LiAg₂ (P6̄2m, hexagonal), -1.2% uniaxial strain along [1-100] by DFT (PBE) (remark: doubtful: the k-mesh, or the interpolation on it, may be too coarse) -> density of states within about 0.2 eV of the Fermi level 0.249 states/eV per atom
InGaPAs (P3m1, trigonal), +0.75% uniaxial strain along [0001] by PET-OMAD-S (machine-learned potential) -> energy relative to the unstrained cell 0.564 meV/atom, uniaxial stress, positive in tension 0.967 GPa
WMo3Se6Te2 (P3m1), +2% uniaxial strain along [1-100] by rev-vdW-DF2 -> mean transverse strain -0.388 %
ZrSiO₄ (F4̄3m, cubic) by LAK -> formation energy -3.27 eV/atom; vs experimental value: ZrSiO4 (tetragonal, I41/amd): formation enthalpy -1990 kJ/mol